The reaction Al-O-H* + InMe3 → Al-O-InMe2* + CH4 (next cycle's ligand exchange; following O-H* + AlMe3 → O-AlMe2* + CH4 and then O-AlMe2* + H2O → O-AlMe(OH)* + CH4 and then O-AlMe(OH)* + H2O → O-Al(OH)2* + CH4; the grafted Al is bonded to one O and one OH of the surface) on α-cristobalite SiO2(101) with 4.9 single silanols per nm² (1.63 nm² cell) was studied in HSE06-D3(BJ)//r2SCAN+rVV10 (remark: not checked against measurements; the reference surface relaxed to a lower form; the starting fragment isn't quite the equation's), where its reactant adsorption energy (negative if bound) equals -1.12 eV, its energy of the separated products relative to the separated reactants equals -1.95 eV, its reaction energy ΔE_r before product desorption, referenced to the separated reactants equals -2.20 eV and its energy of desorption of the volatile reaction product equals 0.24 eV.
The reaction AsH2C(CH3)3(g) → AsHC(CH3)3* + H* (dissociative adsorption) at two neighbouring top atoms (bare Si and bare Si) on otherwise H-saturated Si(111) (A = 1.15 nm² per surface cell) was studied in r2SCAN+rVV10 (remark: not checked against measurements), where its adsorption energy before reaction (negative if bound) equals -1.18 eV and its E_rxn (product vs. separated reactants) equals -2.72 eV.
The reaction SiF4(g) → SiF3* + F* (dissociative adsorption; SiF3 goes to the Ge rest atom and F to the Ge adatom) at an adatom and the nearest rest atom (bare Ge and bare Ge) on adatom-reconstructed clean Ge(111)-2×2 (A = 1.66 nm² per surface cell) was studied in rev-vdW-DF2//r2SCAN+rVV10 (remark: not checked against measurements), where its adsorption energy before reaction (negative if bound) equals -0.20 eV and its E_rxn (product vs. separated reactants) equals 0.12 eV.
The reaction N-H* + Ge(OMe)4 → N-Ge(OMe)3* + MeOH (first ligand exchange) on β-phase Si₃N₄(0001) at coverages of 6.0 NH₂ nm⁻² and 6.0 NH nm⁻² (in-plane supercell area of 1.50 nm²) was studied in rev-vdW-DF2//r2SCAN+rVV10 (remark: not checked against measurements), where its reactant adsorption energy (negative if bound) equals -0.70 eV, its energy of the separated products relative to the separated reactants equals -0.35 eV, its ΔE_rxn (separated reactants → separated products, best site found) equals -0.40 eV, its reaction energy ΔE_r before product desorption, referenced to the separated reactants equals -0.62 eV and its energy of desorption of the volatile reaction product equals 0.27 eV.